Computed values

1. NaGdRu4P4 in P4/mmm: DFT-r2SCAN D_calc 7.46 g/cm^3, energy relative to competing phases 2 meV/atom, energy of cohesion 5.29 eV/atom, density of states at the Fermi level 0.31 per eV per atom
2. tetragonal titanium dihydride: DFT-r2SCAN D_calc 3.89 g/cm^3, energy relative to competing phases -64 meV/atom, energy of cohesion 3.66 eV/atom, density of states at the Fermi level 0.29 per eV per atom; vs experiment: density 3.91 g/cm³ (face-centred tetragonal); TiH2 (phase not stated): cohesive energy 3.59 eV per atom